{"compound": "triclinic ScNb2O6 (scandium niobium oxide)", "space_group": "P-1", "method": "MACE-MPA-0 (machine-learned potential)", "Debye temperature derived from elastic moduli [K]": 553.8}
{"compound": "tetragonal MgIn2GeN4", "space_group": "I-42m", "method": "DFT-PBEsol", "Debye temperature derived from elastic moduli [K]": 466.8}
{"compound": "tetragonal Hg2Mg5S7 (mercury magnesium sulfide)", "space_group": "I-4m2", "method": "DFT-r2SCAN", "Debye temperature derived from elastic moduli [K]": 261.5}
{"compound": "monoclinic In2Ga3As5 (indium gallium arsenide)", "space_group": "Cm", "method": "PET-OMat-S (machine-learned potential)", "Debye temperature derived from elastic moduli [K]": 272.4}
{"compound": "Au7Cu", "space_group": "Fmmm", "method": "DFT-r2SCAN", "Debye temperature derived from elastic moduli [K]": 134.1}
{"compound": "monoclinic CaOF", "space_group": "C2/m", "method": "DFT-PBEsol", "Debye temperature derived from elastic moduli [K]": 523.2}
{"compound": "MgZnSe2", "space_group": "P3m1", "method": "PBEsol+D3", "Debye temperature derived from elastic moduli [K]": 217.2}
{"compound": "cubic C6N4 (tetracyanoethylene)", "space_group": "P-43m", "method": "PET-OMat-S+D3(BJ) (machine-learned potential)", "Debye temperature derived from elastic moduli [K]": 1712}
{"compound": "trigonal Sr2CdZnO2S2", "space_group": "P3m1", "method": "DFT-HSE06", "Debye temperature derived from elastic moduli [K]": 311.0}
{"compound": "WCo2Zn", "space_group": "P4/mmm", "method": "DFT-PBEsol", "Debye temperature derived from elastic moduli [K]": 431.0}
{"compound": "LiAlS2", "space_group": "I-42d", "method": "DFT-PBEsol", "Debye temperature derived from elastic moduli [K]": 390.0}
{"compound": "hexagonal YSe (yttrium monoselenide)", "space_group": "P63mc", "method": "SevenNet-l3i5 (machine-learned potential)", "remark": "doubtful: it relaxed to a cell whose proportions differ from the given one's by over 8%", "Debye temperature derived from elastic moduli [K]": 163.1}
{"compound": "tetragonal In-Ta-Ni compound InTaNi2", "space_group": "P4/mmm", "method": "DFT-HSE06", "Debye temperature derived from elastic moduli [K]": 313.6}
{"compound": "triclinic MnGeF6", "space_group": "P-1", "method": "MACE-MPA-0 (machine-learned potential)", "Debye temperature derived from elastic moduli [K]": 360.2}
{"compound": "tetragonal LiHg2TlS4 (lithium mercury thallium sulfide)", "space_group": "I-42m", "method": "PBEsol+D3(BJ)", "Debye temperature derived from elastic moduli [K]": 152.5}
{"compound": "tetragonal Rb3NbO4 (rubidium niobium oxide)", "space_group": "I-42m", "method": "DFT-PBEsol", "Debye temperature derived from elastic moduli [K]": 183.6}